Within HLE16, FeO₆RuSr [P3̄1c] is found to have a net magnetization of 0.67 μ_B/atom.
Within LDA, AuCu3-type Al₃Pu is found to have a cell volume per atom of 18.1 Å3/atom.
SiGe7 [P-4m2] (+1.5% uniaxial strain along [001]) was studied in rSCAN, where its energy relative to the unstrained structure equals 1.756 meV atom⁻¹ and its σ (uniaxial, tension positive) equals 1.635 GPa.
NSn₂Zn [P6₃/mmc] (on the lattice of Ti2ZnN) was studied in MS0, where its electronic density of states near the Fermi level (within about 0.2 eV) equals 0.309 states/eV per atom.